O dangling bond (backed by two Al) with F in place of the O near the interface of amorphous Al2O3 on monolayer MoS2, in the amorphous Al2O3, 1.7 Å away from interface 1
functional: r2SCAN+rVV10
remark: one site in one model; not checked against measurements
passivation reaction energy (negative if exothermic) exchanging atoms with F2 molecules and O2 molecules (Fermi level at mid-gap of monolayer MoS2): -2.54 eV